With PET-OMat-S (machine-learned potential), we obtain for Au2 Ge1 (space group Fd$\bar{3}$m, no. 227) an atomic volume of 20.1 A^3/atom.